{"formula": "KCr₂F₆", "sg": "Fdd2, orthorhombic", "case": "ion: K, by: vacancy, directions: 1", "xc": "a learned potential (on structures that it relaxed and DFT didn't)", "activation energy for K vacancy hopping (machine-learned force field) [eV]": 0.78}